Simulation summary

compound  symmetry  system  functional  remark  result
surface reaction cyclo[C(CH3)(SiCl3)CHCHCHCH](ads) → cyclo[C(CH3)(SiCl2)CHCHCHCH](ads) + Cl(ads) on PtSi(011) (Si termination, b < a < c setting)  -  -  r2SCAN+rVV10//rev-vdW-DF2  not checked against measurements  ΔrE for separately adsorbed species -1.49 eV
diamond cubic silicon  -  lattice vacancy adjacent to lithium in an interstitial position (V(Si)–Li(i)), M_tot = 2 μ_B at q = +1, M_tot = 3 μ_B at q = 0  HSE  the spin is unsure; such values missed their lab check  reorganisation energy λ for q = +1, starting at the q = 0 equilibrium geometry 0.17 eV; reorganisation energy λ for q = 0, starting at the q = +1 equilibrium geometry 0.20 eV
the aqueous cleavage of the Si-Si bond of Si(SiH3)2F-SiH3 (a cluster model of silicon) by water  -  3 further explicit waters, in pure water, associative path  DLPNO-CCSD(T)/CBS//B3LYP-D4 plus ωB97M-V/SMD solvation  this method missed its lab check  largest free energy barrier at 25 °C measured from the reactants or any preceding minimum 116.9 kJ mol⁻¹; common logarithm of the transition-state theory (TST) rate per bond per second in pure water at 25 °C -7.7
hydroxylated m-ZrO2(-111) with 4.5 bridging OH/nm²  -  reaction SiMe2(NMe2)2 → SiMe2(NMe2)* + NMe2* (SiMe2(NMe2)2 = bis(dimethylamino)dimethylsilane), cell footprint 1.33 nm²  HSE06-D3(BJ)//r2SCAN+rVV10  r2SCAN+rVV10 missed its lab check on barriers; a lower path may exist  transition-state energy relative to the separated reactants -0.02 eV
SiGe (F-43m) with In on 6.25% of the Ge sites (1.5×10²¹ cm⁻³)  -  ordered alloy, periodic array of neutral dopants, at the undoped r2SCAN lattice, no spin-orbit coupling  TASK on r2SCAN geometries  the same calculation in HSE06 missed its lab check  theoretical host band gap change from the same number of free holes alone (jellium countercharge, no dopant atoms) 0.035 eV; optical effective mass of the undoped host with the same number of holes in a jellium background 0.322 mₑ; ħω_p (unscreened, undoped host with jellium background, equal hole density) 2.50 eV
isolated neutral Na–Ir atom pair  -  lowest state found, impact parameter b = 0, vs. Ecm  scalar-relativistic r2SCAN  not checked against measurements  distance of closest approach r0 at E = 300 eV 0.757 angstrom; distance of closest approach r0 at E = 1000 eV 0.535 angstrom; distance of closest approach r0 at E = 3000 eV 0.3684 angstrom
an O vacancy in amorphous In-Ga oxide (In:Ga = 3:1)  -  180-atom sample no. 7, Fermi level at the conduction band minimum, against ½O2  HISS  a learned potential made the glass; not checked against measurements  E_form,min + E_mig (long-range), charge +2 3.92 eV
one Li atom on free-standing pristine monolayer 1T-PtSe2  -  -  HSE06+rVV10 on r2SCAN+rVV10 geometries  the same calculation in r2SCAN+rVV10 missed its lab check  depth of the deepest binding site below the free-atom energy (positive if bound) 2.00 eV; saddle-point energy for permeation relative to the free atom -0.19 eV
O-terminated TiN(111) (1 ML of O on the sites of the next N layer, with H on one third of the O atoms)  -  N atom (in C5H9N2, which has no bond to the surface; bonded to 3 C; one of 2 alike) of reacted 1,3-dimethylimidazol-2-ylidene (turned into C5H9N2 (with H from the slab, with no bond to the surface)), θ = 1.08 nm⁻²  r2SCAN on r2SCAN+rVV10 geometries  an idealized termination; other products may be lower; the hole is probably overscreened in this small cell; a charge-transfer final state, so the main line may lie higher  Bader charge of N with the core hole (hole charge included) -1.22 e; Bader electrons gained by the adsorbate upon core-hole creation (overestimates the charge transfer) 0.97
O interstitial in amorphous In2O3  -  at a site where it rests at charge 0 as a peroxide ion, with O bonded to In at 2.20 Å, In at 2.49 Å, In at 2.58 Å, In at 2.65 Å, and O bonded to In at 2.21 Å, In at 2.27 Å, In at 2.31 Å, Fermi level at the conduction band minimum, against ½O2  HISS  a learned potential made the glass; not checked against measurements, and a related check on crystals missed; one site in one model  defect formation energy, q = 0 0.82 eV; defect formation energy, q = -2 -0.10 eV
67° asymmetrical (-1 3 -1)//(-2 0 1) grain boundary in TiSi2 (C54)  -  cell axes named in order of increasing length, a, b, c  r²SCAN  -  interface excess volume per area 0.07 angstrom; minimum Si-Si internuclear distance 2.35 angstrom; nearest-neighbour Si–Ti spacing (minimum) 2.45 angstrom; minimum Ti-Ti internuclear distance 2.80 angstrom
amorphous indium gallium zinc oxide with an atomic ratio of In:Ga:Zn = 1:2:1  -  Ga atom (bonded to 4 O; to 5 O without the defect; 2.37 Å from the defect) at an O vacancy holding one H (charge -1; as H on metal; the missing O was bonded to 1 In, 2 Ga and 1 Zn; nearest metals Zn at 1.8 Å, In at 2.2 Å, Ga at 2.4 Å, Ga at 3.1 Å and Zn at 3.4 Å)  r²SCAN  not checked against measurements; a learned potential made the glass; it may ionize in a larger cell; metals trap two of the electrons, and in HSE06 such forms are almost never as stable as charge +1; without the cell's charged background, about 0.2 eV higher per unit of positive charge; with the core hole its sign may differ  Ga 1s binding energy shift without final-state effects, relative to the Ga average in the defect-free film 0.14 eV; Ga 1s BE shift (initial state only, same atom, defective minus pristine) 0.23 eV
SiGe (F-43m) with N on 0.926% of the Si sites (2.2×10²⁰ cm⁻³)  -  ordered alloy, periodic array of neutral dopants, at the undoped r2SCAN lattice, no spin-orbit coupling  TASK on r2SCAN geometries  not checked against measurements  total spin moment per impurity 0.92 Bohr magnetons; local spin moment m_N 0.05 Bohr magnetons; magnetic moment on the neighbours of N 0.23 Bohr magnetons
LiPt7  Fm-3m  -  RPBE  not checked against measurements  dimensionless electron–phonon coupling λel-ph 0.444; λtr 0.456; logarithmically averaged phonon energy ħω_log 11.3 meV
the gas-phase ion-pair formation e⁻ + allyl → C2H3⁺ + CH2⁻ + e⁻  -  parent molecule: allyl radical  r2SCAN-D4//ωB97X-D3(BJ)  not checked against measurements  thermodynamic threshold energy at 0 K 13.37 eV
c-[C(CHCH2)CHCHCHCHCH]* + O* → c-[C(CHCH)CHCHCHCHCH]* + OH* on Ru(0001)  -  -  RPBE//rev-vdW-DF2  not checked against measurements  ΔrE for separately adsorbed species 0.49 eV